Calculated properties

Q: What does DFT (r2SCAN) give for tetragonal Ti₄NbN₅ [I4/m] (under biaxial strain of +3% in the (001) plane, other dimensions fixed)?
A: The mean nearest-neighbor separation is 2.141 angstrom, the minimum distance from Ti to its nearest neighbors is 2.141 angstrom and the longest Ti–X distance (X = first-shell neighbor) is 2.258 angstrom.

Task: estimate the DFT-PBEsol result for ZrNiGe2 [Pmn21] (+2% biaxial strain in the (010) plane, other dimensions held).
Answer: mean nearest-neighbor separation 2.508 angstrom, minimum distance from Zr to its nearest neighbors 2.742 angstrom and longest Zr–X distance (X = first-shell neighbor) 3.116 angstrom

Task: estimate the DFT-PBEsol result for a 2D form of ZrPtS₂Se₂.
Answer: mean nearest-neighbor separation 2.477 angstrom, z_max − z_min of the atomic positions 3.116 angstrom, cell parameter a 3.654 angstrom, lattice constant b 5.935 angstrom and mean bond length between the Zr site and its 6 nearest neighbours 2.594 angstrom

Task: estimate the DFT (r2SCAN) result for tetragonal CsSnIBr₂ [P4/mmm] (uniaxial ε_[110] = +2%, ε⊥ = 0).
Answer: mean nearest-neighbor separation 3.224 angstrom, minimum distance from Sn to its nearest neighbors 2.952 angstrom and longest Sn–X distance (X = first-shell neighbor) 3.129 angstrom